Simulation summary

Within rVV10, VW3S7Te [P3m1] is found to have an elastic stiffness constant C13 of 13.22 GPa, an elastic stiffness constant C33 of 56.92 GPa, an elastic stiffness constant C44 of 12.54 GPa, a maximum atom-resolved spin moment of 0.786 μ_B and a ν_VRH of 0.244.
the Ir-Ni-Cu compound IrNi3Cu2 [P-3m1, No. 164] was studied in r2SCAN, where its elastic stiffness constant C13 equals 126.6 GPa, its elastic stiffness constant C33 equals 359.4 GPa, its elastic stiffness constant C44 equals 70.71 GPa, its maximum atom-resolved spin moment equals 0.797 μ_B, its ν_VRH equals 0.324 and its polycrystalline longitudinal sound velocity equals 5.218 km/s.
Within PBEsol, Ir4As4TeS3 [R3, No. 146] is found to have an elastic stiffness constant C13 of 112.7 GPa, an elastic stiffness constant C33 of 276.3 GPa, an elastic stiffness constant C44 of 125.2 GPa, a median energy of optical excitations of 3.778 eV, a ν_VRH of 0.248 and a polycrystalline longitudinal sound velocity of 5.542 km/s.
Within PBEsol, rubidium indium bismuth hydride (RbInBiH) [P3m1, No. 156] (in the unit cell of RbGaBiH) is found to have an elastic stiffness constant C13 of 21.81 GPa, an elastic stiffness constant C33 of 29.33 GPa, an elastic stiffness constant C44 of 17.75 GPa, a ν_VRH of 0.305, a polycrystalline longitudinal sound velocity of 2.865 km/s and a polycrystalline transverse sound velocity of 1.517 km/s.
Within LDA, rubidium niobium oxide (Rb3NbO4) [I-42m, No. 121] is found to have an elastic stiffness constant C13 of 35.43 GPa, an elastic stiffness constant C33 of 45.36 GPa, an elastic stiffness constant C44 of 11.17 GPa, a ν_VRH of 0.397, a polycrystalline longitudinal sound velocity of 3.683 km/s and a polycrystalline transverse sound velocity of 1.523 km/s.
Within PBEsol, magnesium beryllium zinc sulfide (MgBeZn2S4) [I-42m, No. 121] is found to have an elastic stiffness constant C13 of 62.89 GPa, an elastic stiffness constant C33 of 95.51 GPa, an elastic stiffness constant C44 of 47.10 GPa, a ν_VRH of 0.309, a polycrystalline longitudinal sound velocity of 6.105 km/s and a polycrystalline transverse sound velocity of 3.210 km/s.
the Ta-Cu compound TaCu2 [I4/mmm, No. 139] was studied in PBEsol, where its elastic stiffness constant C13 equals 166.7 GPa, its elastic stiffness constant C33 equals 205.7 GPa, its elastic stiffness constant C44 equals 116.2 GPa, its ν_VRH equals 0.361, its polycrystalline longitudinal sound velocity equals 4.526 km/s and its polycrystalline transverse sound velocity equals 2.110 km/s.
Within HSE06, the Y-Co-Ni compound Y2CoNi [P4/mmm, No. 123] is found to have an elastic stiffness constant C13 of 27.83 GPa, an elastic stiffness constant C33 of 127.7 GPa, an elastic stiffness constant C44 of 42.47 GPa, a maximum atom-resolved spin moment of 1.602 μ_B, a ν_VRH of 0.220 and a polycrystalline longitudinal sound velocity of 4.552 km/s.